When Ag23PbCdO4(PO4)7 in P1 is calculated with r2SCANh, the density is 6.61 g/cm³ and the energy above competing phases is 30 meV/atom. When Ca$_{2}$Pd in P$\bar{6}$2m, No. 189 is calculated with r2SCAN meta-GGA, the density is 3.84 g/cm³, the energy above competing phases is 37 meV/atom, the cohesive energy is 3.26 eV/atom and the states at Fermi level is 0.52 per eV per atom. In experiments on TiS2 (P-3m1), the density is 3.21 g/cm³ (polycrystal). We ran r2SCAN+D4 on 1T-TiS2 in P-3m1 and found that its density is 3.18 g/cm³ and its energy above competing phases is -28 meV/atom. We ran r2SCAN meta-GGA on LaHfN$_{2}$ in R$\bar{3}$m, No. 166 and found that its density is 9.91 g/cm³, its energy above competing phases is 86 meV/atom, its cohesive energy is 6.66 eV/atom and its states at Fermi level is 0.31 per eV per atom. We ran r2SCAN+U on CuScTi$_{12}$O$_{26}$ in C2/m, No. 12 and found that its density is 3.96 g/cm³. When LiZnI$_{3}$ in P1, No. 1 is calculated with r2SCAN+rVV10, the density is 4.34 g/cm³, the energy above competing phases is 44 meV/atom and the cohesive energy is 2.44 eV/atom. When SiCH₂ in #156 is calculated with r2SCAN meta-GGA, the density is 1.66 g/cm³, the energy above competing phases is 60 meV/atom and the cohesive energy is 4.42 eV/atom. We ran r2SCAN+rVV10 on Na2LiBiO4 in P2/c and found that its density is 5.74 g/cm³, its energy above competing phases is 4 meV/atom and its cohesive energy is 3.85 eV/atom. We ran r2SCAN meta-GGA on MgTi$_{4}$N$_{5}$ in Immm, No. 71 and found that its density is 4.99 g/cm³, its energy above competing phases is 7 meV/atom, its cohesive energy is 6.24 eV/atom and its states at Fermi level is 0.30 per eV per atom. We ran r2SCAN meta-GGA on Zr$_{15}$N$_{16}$ in P$\bar{6}$m2, No. 187 and found that its density is 6.88 g/cm³, its energy above competing phases is 23 meV/atom, its cohesive energy is 7.11 eV/atom and its states at Fermi level is 0.22 per eV per atom. We ran r2SCAN+rVV10 on Li$_{9}$Ag$_{3}$As$_{4}$ in I$\bar{4}$2m, No. 121 and found that its density is 4.75 g/cm³, its energy above competing phases is 38 meV/atom and its cohesive energy is 2.85 eV/atom. When Zn$_{3}$In$_{2}$O$_{6}$ in R3m, No. 160 is calculated with r2SCAN meta-GGA, the density is 6.19 g/cm³, the energy above competing phases is 84 meV/atom and the cohesive energy is 4.04 eV/atom. We ran r2SCAN meta-GGA on ScHf$_{3}$C$_{4}$ in P2/m, No. 10 and found that its density is 10.13 g/cm³, its energy above competing phases is 14 meV/atom, its cohesive energy is 7.65 eV/atom and its states at Fermi level is 0.15 per eV per atom. When LaZr$_{2}$RuSb in P4/nmm, No. 129 is calculated with r2SCAN meta-GGA, the density is 7.43 g/cm³, the energy above competing phases is 92 meV/atom, the cohesive energy is 5.64 eV/atom and the states at Fermi level is 0.46 per eV per atom. We ran r2SCAN meta-GGA on WFeAl$_{4}$ in P4/mmm, No. 123 and found that its density is 6.86 g/cm³, its cohesive energy is 4.58 eV/atom and its states at Fermi level is 0.446 per eV per atom. We ran r2SCAN meta-GGA on La$_{4}$CuAu$_{2}$As$_{8}$ in Cm, No. 8 and found that its density is 7.62 g/cm³, its energy above competing phases is 38 meV/atom, its cohesive energy is 4.27 eV/atom and its states at Fermi level is 0.50 per eV per atom. When Mo₂RbO₄ in #11 is calculated with r2SCAN meta-GGA, the density is 5.69 g/cm³, the energy above competing phases is -16 meV/atom and the cohesive energy is 5.40 eV/atom. When HfPt$_{8}$ in I4/mmm, No. 139 is calculated with r2SCAN meta-GGA, the density is 20.52 g/cm³, the energy above competing phases is -33 meV/atom, the cohesive energy is 6.32 eV/atom and the states at Fermi level is 0.93 per eV per atom. Measurements on BaAg2GeS4 (tetragonal, I-42m) find a density of 4.898 g/cm³ (calculated from X-ray cell). When BaAg$_{2}$GeS$_{4}$ in I222, No. 23 is calculated with r2SCAN meta-GGA, the density is 4.80 g/cm³ and the cohesive energy is 3.85 eV/atom. We ran r2SCAN meta-GGA on IrSn2Si in P21/c and found that its density is 9.32 g/cm³, its energy above competing phases is 160 meV/atom, its cohesive energy is 4.79 eV/atom and its states at Fermi level is 0.32 per eV per atom. When NaCo2ThN2 in P-4m2 is calculated with r2SCAN meta-GGA, the density is 7.19 g/cm³, the energy above competing phases is 285 meV/atom, the cohesive energy is 4.83 eV/atom and the states at Fermi level is 0.30 per eV per atom. We ran r2SCAN+U on LiMg$_{2}$Al$_{2}$VO$_{8}$ in Imm2, No. 44 and found that its density is 3.42 g/cm³ and its energy above competing phases is 262 meV/atom. When Ti$_{2}$NH in I4$_{1}$/amd, No. 141 is calculated with r2SCAN meta-GGA, the density is 4.89 g/cm³, the cohesive energy is 5.34 eV/atom and the states at Fermi level is 0.48 per eV per atom. We ran r2SCAN meta-GGA on Pt$_{3}$InN in Pm$\bar{3}$m, No. 221 and found that its density is 15.68 g/cm³, its energy above competing phases is 678 meV/atom, its cohesive energy is 4.52 eV/atom and its states at Fermi level is 0.38 per eV per atom.